With DFT (r2SCAN), we obtain for SrLaPd4Ge4 [Pmmn] (2 + 2 superlattice) an average bond length from Sr to its 16 closest atoms of 3.371 angstrom.